DFT results

* low-density amorphous InGaZnO$_{4}$ (5.53 g/cm³), O atom (bonded to 2 In and 1 Zn at 1.79 to 2.12 Å), quenched, defect-free, sample ID 3: HSE06 on r2SCAN geometries (remark: such values missed their lab check; a learned potential made the glass) C_Q (e²qQ/h) of ¹⁷O 5.06 MHz